r2SCAN+U predicts that Sc2AlMoO6 in R3, no. 146 (at T = 300 K) has a cutoff frequency for 50% of the phonon heat transport of 85 cm-1 and a cutoff frequency for 90% of the phonon heat transport of 198 cm-1.
r2SCAN+rVV10 predicts that ordered SrTe0.5Se0.5 in R-3m, no. 166 (at T = 300 K) has a cutoff frequency for 50% of the phonon heat transport of 63 cm-1 and a cutoff frequency for 90% of the phonon heat transport of 114 cm-1.